Computed values

At the r2SCAN+rVV10 level, a neutral scandium vacancy defect in YSc₂In₃N₆ (P4/mmm) (48 atoms per supercell, pure elements as reference) shows an E_form of 9.14 eV.

At the DFT-PBEsol level, a neutral magnesium self-interstitial in MgAg₅Zn (P4/mmm) (28 atoms per supercell, pure elements as reference) shows an E_form of -0.84 eV.

According to hybrid DFT (HSE06), a neutral titanium vacancy defect (next to 4 C and 2 N) in Ti₃VC₂N₂ (P4/mmm) (32 atoms per supercell, pure elements as reference) (remark: doubtful: it includes the strain energy of another functional's geometry) has an E_form of 6.13 eV.

According to DFT (r2SCAN), a neutral gallium vacancy defect (site 5 of 5) in ordered Ga₂.₅Al₀.₅N₂As (Cm) (36 atoms per supercell, pure elements as reference) has an E_form of 3.30 eV.

According to PBEsol+D3(BJ), a neutral zinc vacancy defect in CdZn₂Se₃ (I4̄m2) (30 atoms per supercell, pure elements as reference) (remark: doubtful: it includes the strain energy of another functional's geometry) has an E_form of 3.31 eV.

At the DFT-PBEsol level, a neutral rhodium vacancy defect (site 1 of 2) in Rh₃Pt (I4/mmm) (32-atom host supercell, Pt-rich regime) shows an E_form of 1.88 eV.

According to r2SCAN+SOC, a neutral platinum vacancy defect in MgRh₂Pt (P4/mmm) (32 atoms per supercell, pure elements as reference) has an E_form of 2.60 eV.

According to hybrid DFT (HSE06), a neutral N interstitial in Hf2MoN3 (P-6m2) (48-atom cell, from the pure elements) (remark: doubtful: it includes the strain energy of another functional's geometry) has an E_form of 1.62 eV.

According to DFT-PBEsol, a neutral Se interstitial in K3BiAs6Se12 (P-3) (44-atom cell, from the pure elements) has an E_form of 0.64 eV.

According to SevenNet-0 (machine-learned potential), neutral interstitial nitrogen in Mg₂AuAg (P4/mmm) (32 atoms per supercell, pure elements as reference) (remark: doubtful: it relaxed to a cell whose proportions differ from the given one's by over 8%) has an E_form of 0.40 eV.

At the DFT-PBEsol level, a neutral In interstitial in Li2AgInCl6 (R3) (30-atom cell, from the pure elements) shows an E_form of 1.43 eV.

At the PET-OMat-S (machine-learned potential) level, a neutral scandium vacancy defect (site 2 of 2) in ScGeSbTe₄ (Cm) (42 atoms per supercell, pure elements as reference) shows an E_form of 3.73 eV.

According to DFT-PBEsol, a neutral Fe vacancy in Sr2Fe2OSe2F2 (I4/mmm) (36-atom cell, from the pure elements) has an E_form of -0.11 eV.

At the r2SCAN+rVV10 level, a neutral manganese vacancy defect in Sc₂MnAgC (P4/mmm) (30 atoms per supercell, pure elements as reference) (remark: not the ground state) shows an E_form of 2.63 eV.

At the r2SCAN+rVV10 level, a neutral rubidium vacancy defect (6-fold site) in Rb₄PbBr₆ (R3̄c) (44 atoms per supercell, pure elements as reference) (remark: doubtful: it includes the strain energy of another functional's geometry) shows an E_form of 4.58 eV.

According to DFT (r2SCAN), neutral interstitial oxygen in FrCu₃S₂ (P3̄m1) (36 atoms per supercell, pure elements as reference) has an E_form of -0.10 eV.